DFT results

* ZrNiGa (space group P6̄2c), temperature: 300: Boltzmann equation in r2SCAN mean relative phonon linewidth at 300 K (BTE, r2SCAN) 1.30 %, Wigner coherence term as a fraction of the total lattice thermal conductivity at 300 K (r2SCAN, Boltzmann transport) 11.00 %
* NiCoS₄ (space group P2₁/c), temperature: 300: Boltzmann equation in r2SCAN mean relative phonon linewidth at 300 K (BTE, r2SCAN) 0.78 %, Wigner coherence term as a fraction of the total lattice thermal conductivity at 300 K (r2SCAN, Boltzmann transport) 2.15 %
* NiOsO₄ (space group Cmmm), temperature: 300: Boltzmann equation in r2SCAN mean relative phonon linewidth at 300 K (BTE, r2SCAN) 1.07 %, Wigner coherence term as a fraction of the total lattice thermal conductivity at 300 K (r2SCAN, Boltzmann transport) 0.72 %